{"compound": "CuMg₂GaS₄", "space_group": "I4̄2m", "system": "point defect Zn_Ga", "method": "hybrid DFT (HSE06)", "remark": "further charges may be stable", "transition level above valence band (0/-1) [eV]": 0.52, "transition level below conduction band (0/-1) [eV]": 2.44}
{"compound": "vacancy-ordered double perovskite cesium hexaiodotellurate", "system": "point defect Sn_Te", "method": "hybrid DFT (HSE06)", "remark": "further charges may be stable", "transition level above valence band (0/-1) [eV]": 1.70, "transition level below conduction band (0/-1) [eV]": 0.07}
{"compound": "sulvanite-type copper tantalum telluride", "system": "point defect Mg_Cu", "method": "hybrid DFT (HSE06)", "transition level above valence band (+1/0) [eV]": 1.25, "transition level below conduction band (+1/0) [eV]": 0.47}
{"compound": "AgCd2InS4", "space_group": "I-42m", "system": "S vacancy", "method": "DD-RSH-CAM", "transition level above valence band (+2/0) [eV]": 1.13, "transition level below conduction band (+2/0) [eV]": 1.16}
{"compound": "Sc₂TeS₂", "space_group": "Immm", "system": "point defect Scᵢ", "method": "r2SCAN+rVV10 with HSE06 band edges", "remark": "further charges may be stable", "transition level above valence band (+3/+2) [eV]": 0.76, "transition level below conduction band (+3/+2) [eV]": 0.77}
{"compound": "Ba2GeAs2", "space_group": "P21/c", "system": "S on As's site, site 4e at 0.24 0.6 0.66", "method": "DD-RSH-CAM", "remark": "further charges may be stable", "transition level above valence band (+1/-1) [eV]": 0.80, "transition level below conduction band (+1/-1) [eV]": 0.20}
{"compound": "yttrium oxytungstate", "space_group": "P2₁2₁2₁", "system": "point defect Cl_O, on the 4a site, fractional coordinates 0.18, 0.64, 0.82", "method": "r2SCAN with HSE06 band edges", "transition level above valence band (+1/0) [eV]": 3.94, "transition level below conduction band (+1/0) [eV]": 1.05}
{"compound": "La₂NBr₂F", "space_group": "Ibam", "system": "point defect Vac_Br", "method": "hybrid DFT (HSE06)", "transition level above valence band (+1/0) [eV]": 3.20, "transition level below conduction band (+1/0) [eV]": 0.56}
{"compound": "monoclinic Sr₂CaWO₆", "system": "point defect N_O, atomic position 4e: 0.27, 0.73, 0.45", "method": "hybrid DFT (HSE06)", "transition level above valence band (+3/+2) [eV]": 0.94, "transition level below conduction band (+3/+2) [eV]": 3.68, "transition level above valence band (+2/+1) [eV]": 2.03, "transition level below conduction band (+2/+1) [eV]": 2.60, "transition level above valence band (+1/-1) [eV]": 2.06, "transition level below conduction band (+1/-1) [eV]": 2.56}
{"compound": "Cd3SeS2", "space_group": "Fdd2", "system": "interstitial S", "method": "hybrid DFT (HSE06)", "transition level above valence band (+1/0) [eV]": 0.39, "transition level below conduction band (+1/0) [eV]": 1.51}
{"compound": "SbAsTeSe₂", "space_group": "R3m", "system": "point defect Sn_Sb", "method": "r2SCAN+rVV10 with HSE06 band edges", "transition level above valence band (+1/-1) [eV]": 0.16, "transition level below conduction band (+1/-1) [eV]": 0.32}
{"compound": "Sr₂Bi₂O₅", "space_group": "P2₁/m", "system": "point defect Vac_Bi, atomic position 2e: 0.62, 0.25, 0.04", "method": "hybrid DFT (HSE06)", "transition level above valence band (-1/-3) [eV]": 2.98, "transition level below conduction band (-1/-3) [eV]": 0.23}